Hf3Al3C5 (P6_3/mmc, hexagonal), isolated V solute atom by r2SCAN (remark: it replaces Hf; with a chemical potential of -2.23 eV for the replaced atom) → solution energy referenced to the solute's elemental chemical potential -0.17 eV
SrPtGe (P2_13, cubic), isolated P solute atom by r2SCAN (remark: it replaces Ge; with a chemical potential of -1.19 eV for the replaced atom) → solution energy referenced to the solute's elemental chemical potential -2.00 eV
CaPt2 (P6_3/mmc, hexagonal), isolated Al solute atom by r2SCAN (remark: it replaces Pt; with a chemical potential of -0.75 eV for the replaced atom) → solution energy referenced to the solute's elemental chemical potential -1.58 eV
β-brass (CuZn) (Pm-3m, cubic), isolated Ni solute atom by r2SCAN (remark: it replaces Cu; with a chemical potential of -0.04 eV for the replaced atom) → solution energy referenced to the solute's elemental chemical potential -0.26 eV